DFT results

formula & case & theory & remark & result \\
\hline
the reactant complex of the gas-phase abstraction YCl3 + H → YCl2 + HCl & doublet & ωB97M-V//ωB97X-D3(BJ) & not checked against measurements & relative enthalpy at 298 K (vs. separated reactants) -9.9 kJ/mol \\
one added water molecule (whole or as two hydroxyls) in amorphous In-Ga oxide (In:Ga = 1:2) & at a site beside a void where it rests at charge 0 as two hydroxyls, with O bonded to Ga at 1.85 Å, Ga at 2.02 Å, and O bonded to Ga at 1.84 Å, Ga at 1.87 Å, Fermi level at the conduction band minimum, against water vapour & r2SCAN & a learned potential made the glass; not checked against measurements, and a related check on crystals missed; without dispersion; one site in one model & E_f (q = 0) -1.87 eV \\